Simulation summary

PbSnK4Se2Te2 (Pm)
functional: DFT-r2SCAN
cell volume per atom: 40 Å³/atom

boron monoselenide (BSe) (R-3m)
functional: r²SCAN+D4
remark: doubtful: the cell may not be fully relaxed
cell volume per atom: 16 Å³/atom